Computed values

crystal; case; theory; remark; Ru 3d5/2 core-level binding energy relative to EF (calibrated against one experimental peak) [eV]; ΔEB(Ru 3d5/2) relative to the substrate line [eV]
Ru(0001) surface with a 1/4 ML p(2×2) oxygen adlayer in hcp hollow sites; "surface Ru atom (bonded to 9 Ru, and to O and C of the adsorbate; 1.2 Å below the adsorbate-free surface's top heavy atom) beside intact adsorbed COS, coverage 0.99 per nm²"; PBEsol ΔSCF on r2SCAN+rVV10 geometries; "its lab check passed, but had no case like this; partly dissociated, with a bond stretched by over 18%; at best metastable, as a reacted form is lower"; 279.69; -0.30